Calculated properties

CHCHN adspecies on the Si termination of NiSi2(111) by optB88-vdW//rev-vdW-DF2 (remark: the same calculation in rev-vdW-DF2 missed its lab check) -> formation energy (against CH4(g), NH3(g) and H2(g)) 2.73 eV
clean Pt(111) compared with amorphous HfO2 with an OH density of 6.7 nm⁻², initial uptake of MoO2Cl2 after the inhibitor (dimethylamino)trimethylsilane (100 Pa; a layer with a one-molecule gap in each cell wherever it stays), gas-phase precursor at a pressure of 10 Pa by transition-state theory on optB88-vdW//r²SCAN+rVV10 (no better than guessing on published processes) (remark: r2SCAN+rVV10 missed its lab check on sticking probabilities; first steps on ideal surfaces, not a film's selectivity; one patch of a glass that a learned potential made; this approach missed its lab check on selectivity; uptake on Pt(111) may be too high) -> log10 of the uptake rate on Pt(111) over that on HfO2 (250 °C) -0.9